Simulation summary

1. Al7BN8 (space group Cm), W replacing B (W_B), ordered phase of the alloy: r²SCAN with HSE06 band edges (remark: such peaks were too low in GaN) emission peak energy for radiative electron capture in charge state +2 2.26 eV
2. HfZrO4 (space group Cmmm), K replacing Zr (K_Zr): r²SCAN with HSE06 band edges + a polaron self-interaction correction (remark: such peaks were too low in GaN) emission peak energy for radiative electron capture in charge state -2 2.75 eV